Relaxed structures from a DFT study of N2 adsorbed on hydroxylated β-Ga2O3(010), with 5.8 terminal OH and 5.8 bridging OH per nm²

They can include metastable forms and reference structures, such as a clean host or a free molecule. Learned potentials proposed many of the starting structures, and made any amorphous part.

A slab (Ga48H32N2O88), relaxed in r2SCAN+rVV10 with the first 64 atoms held:
170
Lattice="11.595 0 0 -2.9132 11.8541 0 0 0 29" pbc="T T F"
H 0.086 2.013 5
H 5.877 2.017 5.003
H 3.481 5.823 5.08
H 9.279 5.826 5.08
H 0.776 6.104 5.14
H 6.575 6.106 5.142
H 3.143 9.469 5.338
H 8.938 9.467 5.337
O 2.661 6.245 5.365
O 8.458 6.245 5.366
O -0.102 5.953 5.536
O 5.697 5.956 5.538
O 2.764 10.25 5.752
O 8.56 10.249 5.751
O -0.211 1.915 5.909
O 5.583 1.913 5.912
H -0.789 7.461 6.334
H 5.008 7.463 6.335
H 4.661 0.448 6.402
H 10.461 0.448 6.402
H -1.98 11.414 6.382
H 3.818 11.414 6.382
H 4.384 3.201 6.571
H 10.173 3.206 6.567
Ga 0.117 4.928 7.009
Ga 5.914 4.929 7.009
Ga 2.827 6.977 6.999
Ga 8.624 6.977 7
O 1.466 0.061 7.066
O 7.263 0.061 7.067
O -1.32 7.886 7.054
O 4.476 7.888 7.054
O 1.3 11.826 7.138
O 7.098 11.827 7.137
O 1.547 3.789 7.156
O 7.344 3.789 7.156
O 4.306 3.982 7.152
O 10.102 3.982 7.155
O 1.374 8.075 7.207
O 7.172 8.075 7.207
Ga 1.709 9.922 7.244
Ga 7.506 9.922 7.244
Ga 1.116 1.959 7.26
Ga 6.912 1.959 7.261
Ga 2.921 4.041 8.534
Ga 8.717 4.042 8.535
Ga 4.236 1.048 8.644
Ga 10.034 1.049 8.644
O 2.686 2.036 8.598
O 8.483 2.036 8.598
O 0.06 5.902 8.586
O 5.857 5.903 8.587
O 2.857 5.961 8.554
O 8.654 5.961 8.554
Ga -0.029 7.827 8.558
Ga 5.768 7.827 8.558
O 0.17 9.835 8.603
O 5.967 9.835 8.604
Ga -1.381 10.825 8.586
Ga 4.416 10.825 8.587
O 2.834 9.941 8.747
O 8.632 9.941 8.747
O 0.025 1.931 8.768
O 5.823 1.93 8.769
O 4.15 3.978 10.048
O 9.948 3.979 10.047
O -1.294 7.88 10.039
O 4.504 7.88 10.04
O 1.542 3.847 10.133
O 7.339 3.847 10.133
Ga -0.035 4.838 10.068
Ga 5.762 4.837 10.068
Ga 2.897 7.002 10.074
Ga 8.694 7.002 10.073
O 1.33 8.014 10.139
O 7.128 8.014 10.139
O 4.276 0.048 10.188
O 10.073 0.048 10.188
Ga 1.33 1.869 10.22
Ga 7.128 1.868 10.22
Ga 1.55 9.992 10.213
Ga 7.347 9.993 10.213
O -1.401 11.814 10.157
O 4.396 11.813 10.158
Ga 2.984 4.042 11.564
Ga 8.782 4.042 11.56
O 0.048 5.902 11.568
O 5.846 5.902 11.567
O 2.813 5.96 11.593
O 8.611 5.959 11.592
Ga -0.127 7.819 11.564
Ga 5.67 7.819 11.564
O 0.09 9.799 11.649
O 5.888 9.8 11.648
Ga 4.353 1.064 11.732
Ga 10.152 1.064 11.732
O 0.173 1.923 11.742
O 5.97 1.923 11.743
O 2.776 2.06 11.658
O 8.574 2.06 11.659
O 2.707 9.939 11.746
O 8.505 9.941 11.746
Ga -1.478 10.814 11.714
Ga 4.319 10.812 11.714
O 4.289 4.01 13.005
O 10.089 4.008 13.001
O -1.414 7.844 13.02
O 4.382 7.844 13.02
Ga 0.082 4.893 13.087
Ga 5.877 4.893 13.085
Ga 2.799 6.954 13.14
Ga 8.596 6.957 13.137
O 1.637 3.911 13.173
O 7.433 3.91 13.17
O 1.245 7.943 13.165
O 7.042 7.945 13.16
Ga 1.443 9.957 13.232
Ga 7.24 9.957 13.231
O 4.264 0.029 13.25
O 10.061 0.03 13.252
Ga 1.411 1.897 13.258
Ga 7.207 1.894 13.259
O -1.438 11.829 13.266
O 4.361 11.825 13.265
Ga 3.209 3.995 14.526
Ga 9.001 3.995 14.511
Ga -0.298 7.85 14.53
Ga 5.499 7.848 14.53
O 0.017 1.973 14.639
O 5.821 1.961 14.645
O 2.788 2.163 14.626
O 8.579 2.164 14.633
O 0.108 5.951 14.61
O 5.911 5.954 14.605
O 0.039 9.696 14.585
O 5.838 9.694 14.585
O 2.86 5.888 14.681
O 8.656 5.889 14.676
O 2.737 9.891 14.743
O 8.536 9.888 14.74
Ga 4.212 1.02 14.816
Ga 10.007 1.023 14.817
Ga -1.409 10.8 14.811
Ga 4.39 10.797 14.81
H 5.754 2.745 15.222
H -0.07 2.77 15.195
H -0.344 5.469 15.341
H 5.456 5.459 15.328
H 3.392 6.398 15.362
H 9.19 6.395 15.358
H 2.203 10.305 15.462
H 8.001 10.302 15.459
O 4.561 4.041 15.854
O 10.321 4.04 15.867
O -1.351 7.517 16.023
O 4.446 7.516 16.024
O 1.512 11.848 16.286
O 7.322 11.852 16.286
H -1.739 8.296 16.43
H 4.059 8.296 16.431
O -1.258 11.544 16.441
O 4.559 11.53 16.443
H 0.813 0.06 16.735
H 6.652 0.097 16.729
H 0.637 11.693 16.684
H 6.448 11.693 16.685
H 10.015 3.988 16.776
H 4.265 4.071 16.767
N 1.644 3.491 17.117
N 1.238 2.789 17.85

A slab (Ga48H32N2O88), relaxed in r2SCAN+rVV10 with the first 64 atoms held:
170
Lattice="11.595 0 0 -2.9132 11.8541 0 0 0 29" pbc="T T F"
H 0.086 2.013 5
H 5.877 2.017 5.003
H 3.481 5.823 5.08
H 9.279 5.826 5.08
H 0.776 6.104 5.14
H 6.575 6.106 5.142
H 3.143 9.469 5.338
H 8.938 9.467 5.337
O 2.661 6.245 5.365
O 8.458 6.245 5.366
O -0.102 5.953 5.536
O 5.697 5.956 5.538
O 2.764 10.25 5.752
O 8.56 10.249 5.751
O -0.211 1.915 5.909
O 5.583 1.913 5.912
H -0.789 7.461 6.334
H 5.008 7.463 6.335
H 4.661 0.448 6.402
H 10.461 0.448 6.402
H -1.98 11.414 6.382
H 3.818 11.414 6.382
H 4.384 3.201 6.571
H 10.173 3.206 6.567
Ga 0.117 4.928 7.009
Ga 5.914 4.929 7.009
Ga 2.827 6.977 6.999
Ga 8.624 6.977 7
O 1.466 0.061 7.066
O 7.263 0.061 7.067
O -1.32 7.886 7.054
O 4.476 7.888 7.054
O 1.3 11.826 7.138
O 7.098 11.827 7.137
O 1.547 3.789 7.156
O 7.344 3.789 7.156
O 4.306 3.982 7.152
O 10.102 3.982 7.155
O 1.374 8.075 7.207
O 7.172 8.075 7.207
Ga 1.709 9.922 7.244
Ga 7.506 9.922 7.244
Ga 1.116 1.959 7.26
Ga 6.912 1.959 7.261
Ga 2.921 4.041 8.534
Ga 8.717 4.042 8.535
Ga 4.236 1.048 8.644
Ga 10.034 1.049 8.644
O 2.686 2.036 8.598
O 8.483 2.036 8.598
O 0.06 5.902 8.586
O 5.857 5.903 8.587
O 2.857 5.961 8.554
O 8.654 5.961 8.554
Ga -0.029 7.827 8.558
Ga 5.768 7.827 8.558
O 0.17 9.835 8.603
O 5.967 9.835 8.604
Ga -1.381 10.825 8.586
Ga 4.416 10.825 8.587
O 2.834 9.941 8.747
O 8.632 9.941 8.747
O 0.025 1.931 8.768
O 5.823 1.93 8.769
O 4.15 3.978 10.048
O 9.948 3.979 10.047
O -1.294 7.88 10.04
O 4.504 7.88 10.04
O 1.542 3.847 10.133
O 7.339 3.847 10.133
Ga -0.035 4.838 10.068
Ga 5.762 4.837 10.068
Ga 2.897 7.002 10.074
Ga 8.694 7.002 10.073
O 1.33 8.014 10.139
O 7.128 8.014 10.139
O 4.276 0.048 10.188
O 10.073 0.048 10.188
Ga 1.33 1.869 10.22
Ga 7.128 1.868 10.22
Ga 1.55 9.992 10.213
Ga 7.347 9.993 10.213
O -1.401 11.814 10.157
O 4.396 11.813 10.158
Ga 2.984 4.042 11.564
Ga 8.782 4.042 11.56
O 0.049 5.902 11.568
O 5.846 5.902 11.567
O 2.814 5.959 11.593
O 8.611 5.959 11.592
Ga -0.127 7.819 11.564
Ga 5.67 7.819 11.564
O 0.09 9.799 11.649
O 5.888 9.799 11.648
Ga 4.353 1.064 11.732
Ga 10.152 1.064 11.732
O 0.173 1.923 11.742
O 5.97 1.922 11.743
O 2.776 2.06 11.658
O 8.574 2.06 11.659
O 2.707 9.939 11.746
O 8.505 9.941 11.746
Ga -1.478 10.814 11.715
Ga 4.319 10.812 11.714
O 4.29 4.009 13.004
O 10.089 4.009 13.001
O -1.414 7.844 13.02
O 4.382 7.844 13.02
Ga 0.082 4.893 13.087
Ga 5.878 4.893 13.085
Ga 2.799 6.954 13.14
Ga 8.596 6.957 13.137
O 1.637 3.911 13.173
O 7.434 3.91 13.17
O 1.245 7.943 13.165
O 7.042 7.945 13.16
Ga 1.443 9.956 13.232
Ga 7.24 9.957 13.231
O 4.265 0.029 13.25
O 10.061 0.03 13.252
Ga 1.411 1.897 13.258
Ga 7.207 1.893 13.259
O -1.438 11.829 13.266
O 4.361 11.825 13.265
Ga 3.21 3.995 14.525
Ga 9.001 3.995 14.511
Ga -0.298 7.85 14.53
Ga 5.499 7.848 14.529
O 0.017 1.973 14.639
O 5.822 1.961 14.645
O 2.788 2.163 14.626
O 8.579 2.163 14.633
O 0.108 5.951 14.611
O 5.911 5.954 14.605
O 0.039 9.696 14.585
O 5.838 9.694 14.585
O 2.86 5.888 14.681
O 8.656 5.889 14.677
O 2.737 9.89 14.743
O 8.536 9.887 14.74
Ga 4.212 1.02 14.816
Ga 10.007 1.023 14.817
Ga -1.408 10.8 14.81
Ga 4.39 10.797 14.81
H 5.755 2.745 15.223
H -0.07 2.769 15.195
H -0.344 5.469 15.341
H 5.456 5.459 15.328
H 3.391 6.398 15.362
H 9.19 6.395 15.359
H 2.204 10.305 15.462
H 8.001 10.302 15.459
O 4.561 4.041 15.855
O 10.321 4.04 15.868
O -1.351 7.517 16.023
O 4.446 7.516 16.023
O 1.513 11.847 16.285
O 7.322 11.851 16.286
H -1.739 8.296 16.43
H 4.058 8.296 16.43
O -1.257 11.543 16.441
O 4.559 11.529 16.442
H 0.814 0.059 16.736
H 6.652 0.096 16.729
H 0.638 11.692 16.684
H 6.448 11.692 16.685
H 10.015 3.989 16.777
H 4.263 4.071 16.767
N 1.643 3.475 17.134
N 1.205 2.769 17.844

A slab (Ga48H32N2O88), relaxed in r2SCAN+rVV10 with the first 64 atoms held:
170
Lattice="11.595 0 0 -2.9132 11.8541 0 0 0 29" pbc="T T F"
H 0.086 2.013 5
H 5.877 2.017 5.003
H 3.481 5.823 5.08
H 9.279 5.826 5.08
H 0.776 6.104 5.14
H 6.575 6.106 5.142
H 3.143 9.469 5.338
H 8.938 9.467 5.337
O 2.661 6.245 5.365
O 8.458 6.245 5.366
O -0.102 5.953 5.536
O 5.697 5.956 5.538
O 2.764 10.25 5.752
O 8.56 10.249 5.751
O -0.211 1.915 5.909
O 5.583 1.913 5.912
H -0.789 7.461 6.334
H 5.008 7.463 6.335
H 4.661 0.448 6.402
H 10.461 0.448 6.402
H -1.98 11.414 6.382
H 3.818 11.414 6.382
H 4.384 3.201 6.571
H 10.173 3.206 6.567
Ga 0.117 4.928 7.009
Ga 5.914 4.929 7.009
Ga 2.827 6.977 6.999
Ga 8.624 6.977 7
O 1.466 0.061 7.066
O 7.263 0.061 7.067
O -1.32 7.886 7.054
O 4.476 7.888 7.054
O 1.3 11.826 7.138
O 7.098 11.827 7.137
O 1.547 3.789 7.156
O 7.344 3.789 7.156
O 4.306 3.982 7.152
O 10.102 3.982 7.155
O 1.374 8.075 7.207
O 7.172 8.075 7.207
Ga 1.709 9.922 7.244
Ga 7.506 9.922 7.244
Ga 1.116 1.959 7.26
Ga 6.912 1.959 7.261
Ga 2.921 4.041 8.534
Ga 8.717 4.042 8.535
Ga 4.236 1.048 8.644
Ga 10.034 1.049 8.644
O 2.686 2.036 8.598
O 8.483 2.036 8.598
O 0.06 5.902 8.586
O 5.857 5.903 8.587
O 2.857 5.961 8.554
O 8.654 5.961 8.554
Ga -0.029 7.827 8.558
Ga 5.768 7.827 8.558
O 0.17 9.835 8.603
O 5.967 9.835 8.604
Ga -1.381 10.825 8.586
Ga 4.416 10.825 8.587
O 2.834 9.941 8.747
O 8.632 9.941 8.747
O 0.025 1.931 8.768
O 5.823 1.93 8.769
O 4.151 3.977 10.046
O 9.947 3.98 10.048
O -1.293 7.88 10.04
O 4.505 7.88 10.04
O 1.541 3.846 10.132
O 7.339 3.849 10.133
Ga -0.035 4.837 10.067
Ga 5.762 4.838 10.069
Ga 2.898 7.003 10.072
Ga 8.694 7.002 10.074
O 1.331 8.014 10.14
O 7.128 8.014 10.14
O 4.276 0.048 10.188
O 10.072 0.048 10.188
Ga 1.329 1.867 10.219
Ga 7.127 1.869 10.22
Ga 1.55 9.992 10.213
Ga 7.347 9.992 10.213
O -1.401 11.813 10.157
O 4.396 11.814 10.159
Ga 2.985 4.04 11.56
Ga 8.78 4.044 11.561
O 0.049 5.902 11.567
O 5.848 5.902 11.57
O 2.814 5.957 11.588
O 8.613 5.962 11.596
Ga -0.127 7.819 11.565
Ga 5.67 7.818 11.568
O 0.091 9.799 11.648
O 5.888 9.8 11.649
Ga 4.354 1.065 11.731
Ga 10.149 1.065 11.732
O 0.171 1.921 11.741
O 5.97 1.925 11.743
O 2.777 2.058 11.657
O 8.572 2.062 11.66
O 2.707 9.941 11.748
O 8.504 9.94 11.747
Ga -1.478 10.812 11.713
Ga 4.32 10.814 11.715
O 4.294 4.007 13.001
O 10.088 4.005 13
O -1.411 7.844 13.024
O 4.386 7.838 13.02
Ga 0.082 4.888 13.082
Ga 5.878 4.899 13.093
Ga 2.802 6.95 13.135
Ga 8.598 6.963 13.141
O 1.636 3.904 13.163
O 7.434 3.914 13.176
O 1.25 7.944 13.164
O 7.04 7.942 13.167
Ga 1.445 9.959 13.233
Ga 7.235 9.956 13.231
O 4.265 0.033 13.252
O 10.057 0.031 13.251
Ga 1.408 1.895 13.257
Ga 7.205 1.898 13.259
O -1.435 11.828 13.263
O 4.358 11.831 13.265
Ga 3.208 3.993 14.512
Ga 9.009 3.992 14.514
Ga -0.284 7.847 14.527
Ga 5.497 7.848 14.543
O 0.019 1.964 14.642
O 5.817 1.968 14.645
O 2.778 2.165 14.636
O 8.578 2.164 14.635
O 0.105 5.944 14.603
O 5.896 5.95 14.624
O 0.042 9.697 14.58
O 5.828 9.695 14.581
O 2.846 5.877 14.669
O 8.659 5.889 14.68
O 8.532 9.897 14.733
Ga 4.207 1.026 14.817
Ga 10.005 1.021 14.818
O 2.734 9.9 14.755
Ga -1.408 10.796 14.805
Ga 4.389 10.805 14.811
H -0.043 2.745 15.223
H 5.755 2.748 15.226
H -0.345 5.463 15.336
H 5.43 5.455 15.341
H 3.38 6.404 15.346
H 9.189 6.388 15.363
H 2.198 10.336 15.462
H 8.002 10.317 15.452
O 4.53 4.043 15.87
O 10.328 4.041 15.871
O -1.313 7.526 16.036
O 4.353 7.53 15.985
H 3.868 8.306 16.28
O 1.514 11.847 16.282
O 7.316 11.841 16.282
O -1.245 11.512 16.446
O 4.561 11.543 16.441
H -1.63 8.316 16.481
H 0.846 0.075 16.733
H 6.654 0.104 16.732
H 0.638 11.687 16.677
H 6.439 11.69 16.681
H 4.225 4.016 16.78
H 10.026 3.996 16.782
N 7.188 7.914 16.775
N 7.452 8.057 17.826

A slab (Ga48H32N2O88), relaxed in r2SCAN+rVV10 with the first 64 atoms held:
170
Lattice="11.595 0 0 -2.9132 11.8541 0 0 0 29" pbc="T T F"
H 0.086 2.013 5
H 5.877 2.017 5.003
H 3.481 5.823 5.08
H 9.279 5.826 5.08
H 0.776 6.104 5.14
H 6.575 6.106 5.142
H 3.143 9.469 5.338
H 8.938 9.467 5.337
O 2.661 6.245 5.365
O 8.458 6.245 5.366
O -0.102 5.953 5.536
O 5.697 5.956 5.538
O 2.764 10.25 5.752
O 8.56 10.249 5.751
O -0.211 1.915 5.909
O 5.583 1.913 5.912
H -0.789 7.461 6.334
H 5.008 7.463 6.335
H 4.661 0.448 6.402
H 10.461 0.448 6.402
H -1.98 11.414 6.382
H 3.818 11.414 6.382
H 4.384 3.201 6.571
H 10.173 3.206 6.567
Ga 0.117 4.928 7.009
Ga 5.914 4.929 7.009
Ga 2.827 6.977 6.999
Ga 8.624 6.977 7
O 1.466 0.061 7.066
O 7.263 0.061 7.067
O -1.32 7.886 7.054
O 4.476 7.888 7.054
O 1.3 11.826 7.138
O 7.098 11.827 7.137
O 1.547 3.789 7.156
O 7.344 3.789 7.156
O 4.306 3.982 7.152
O 10.102 3.982 7.155
O 1.374 8.075 7.207
O 7.172 8.075 7.207
Ga 1.709 9.922 7.244
Ga 7.506 9.922 7.244
Ga 1.116 1.959 7.26
Ga 6.912 1.959 7.261
Ga 2.921 4.041 8.534
Ga 8.717 4.042 8.535
Ga 4.236 1.048 8.644
Ga 10.034 1.049 8.644
O 2.686 2.036 8.598
O 8.483 2.036 8.598
O 0.06 5.902 8.586
O 5.857 5.903 8.587
O 2.857 5.961 8.554
O 8.654 5.961 8.554
Ga -0.029 7.827 8.558
Ga 5.768 7.827 8.558
O 0.17 9.835 8.603
O 5.967 9.835 8.604
Ga -1.381 10.825 8.586
Ga 4.416 10.825 8.587
O 2.834 9.941 8.747
O 8.632 9.941 8.747
O 0.025 1.931 8.768
O 5.823 1.93 8.769
O 4.151 3.978 10.047
O 9.948 3.979 10.047
O -1.294 7.88 10.039
O 4.504 7.88 10.039
O 1.541 3.846 10.133
O 7.339 3.847 10.133
Ga -0.035 4.837 10.068
Ga 5.762 4.838 10.069
Ga 2.897 7.002 10.073
Ga 8.694 7.002 10.073
O 1.33 8.014 10.139
O 7.128 8.015 10.139
O 4.275 0.048 10.188
O 10.073 0.048 10.188
Ga 1.329 1.868 10.22
Ga 7.128 1.868 10.22
Ga 1.549 9.993 10.212
Ga 7.347 9.993 10.213
O -1.402 11.813 10.158
O 4.396 11.814 10.158
Ga 2.984 4.041 11.561
Ga 8.782 4.042 11.562
O 0.048 5.902 11.568
O 5.846 5.903 11.568
O 2.813 5.958 11.591
O 8.612 5.959 11.592
Ga -0.128 7.819 11.564
Ga 5.67 7.819 11.564
O 0.09 9.8 11.649
O 5.887 9.8 11.649
Ga 4.354 1.064 11.732
Ga 10.151 1.063 11.733
O 0.173 1.921 11.744
O 5.97 1.922 11.743
O 2.776 2.059 11.659
O 8.574 2.06 11.66
O 2.706 9.942 11.745
O 8.504 9.941 11.748
Ga -1.479 10.814 11.714
Ga 4.319 10.814 11.715
O 4.294 4.008 13
O 10.09 4.008 13.001
O -1.416 7.844 13.019
O 4.379 7.843 13.015
Ga 0.083 4.893 13.087
Ga 5.88 4.896 13.089
Ga 2.796 6.953 13.137
Ga 8.594 6.957 13.137
O 1.637 3.909 13.168
O 7.434 3.911 13.171
O 1.243 7.942 13.161
O 7.04 7.944 13.162
Ga 1.442 9.958 13.23
Ga 7.239 9.956 13.233
O 4.263 0.032 13.253
O 10.061 0.031 13.254
Ga 1.41 1.896 13.259
Ga 7.207 1.897 13.259
O -1.437 11.827 13.267
O 4.362 11.829 13.265
Ga 3.212 3.994 14.514
Ga 9.009 3.995 14.515
Ga -0.298 7.847 14.528
Ga 5.488 7.85 14.53
O 0.02 1.966 14.643
O 5.818 1.966 14.644
O 2.782 2.166 14.635
O 8.579 2.166 14.635
O 0.107 5.951 14.611
O 5.905 5.955 14.613
O 0.041 9.693 14.585
O 5.835 9.693 14.585
O 2.855 5.884 14.675
O 8.655 5.887 14.677
O 2.742 9.89 14.731
O 8.534 9.889 14.743
Ga 4.209 1.023 14.819
Ga 10.006 1.023 14.82
Ga -1.407 10.796 14.809
Ga 4.392 10.802 14.81
H -0.04 2.746 15.226
H 5.755 2.747 15.225
H -0.35 5.462 15.337
H 5.446 5.465 15.337
H 3.392 6.4 15.354
H 9.189 6.397 15.357
H 2.208 10.289 15.457
H 8.001 10.309 15.461
O 4.538 4.043 15.866
O 10.332 4.044 15.869
O -1.361 7.519 16.019
O 4.413 7.514 16.008
O 1.511 11.85 16.288
O 7.316 11.845 16.284
H -1.772 8.3 16.402
H 3.958 8.28 16.369
O -1.242 11.519 16.447
O 4.55 11.534 16.444
H 0.848 0.075 16.739
H 6.639 0.096 16.726
H 0.632 11.702 16.681
H 6.443 11.689 16.684
H 4.237 4.025 16.778
H 10.03 4.02 16.78
N 1.486 8.724 17.501
N 0.777 9.041 18.27
